| compound | space group | system | method | remark | result |
|---|---|---|---|---|---|
| Fe3Ge | Fm-3m | +1% uniaxial strain parallel to [111] | PBEsol+DMFT | - | calculated band gap 0.00 eV |
| V2Zr2S5Se3 | Pm | - | r2SCAN+D3(BJ) | doubtful: it includes the strain energy of another functional's geometry | energy of formation -1.30 eV/atom |
| In3Al2N2P3 | R3m | -3% biaxial strain in the (0001) plane | PBEsol | - | volume 18.3 Å³/atom |
| Zr6O3N | R32 | R32-ordered, unlike-pair fraction 0% | r2SCAN | - | calculated band gap 0.00 eV |
| CuBS2 | P21 | +1.5% strain along [001], no Poisson relaxation | PBEsol | - | hole mass (harmonic mean over directions) 1.363 m_e; energy relative to the unstrained cell 1.778 meV/atom; uniaxial stress, positive in tension 2.602 GPa |
| InAlSe2 | I-42d | under 1 GPa | r2SCAN | - | volume 26.9 Å³/atom |
| NiPtAgCuRu4 | Pmm2 | - | SOGGA | - | density of states within about 0.2 eV of the Fermi level 1.523 states/eV per atom |
| TlIrS2 | P63/mmc | - | HSE06 | - | bulk modulus 78 GPa |
| Ti5Ni3 | P4/mmm | - | MEAM (force field) | without LO-TO splitting | top optical phonon 256 cm-1 |
| Sc2AsSb | Fd-3m | - | revTPSS | - | calculated band gap 0.00 eV |
| Zr2Al3 | Fdd2 | under biaxial strain of -2% in the (001) plane | PBEsol | - | volume 17.8 Å³/atom |
| MgCd2HgS4 | I-42m | +0.8% uniaxial strain parallel to [100] | PBE0-1/3 | - | calculated smallest direct gap 3.380 eV; median energy of the optical transitions 8.226 eV |